Computed values

According to r2SCAN+rVV10, ordered Hf0.25Zr0.75CoNiIn in No. 215 (remark: doubtful: it includes the strain energy of another functional's geometry) has an energy of mixing from HfCoNiIn and ZrCoNiIn in the F-43m structure of 0.136 meV/atom.